ScSbSe3, two-dimensional crystal, -0.8% biaxial strain in its plane; PBEsol; lowest ω_opt(Γ) (< 0 if imaginary): 58.66 cm-1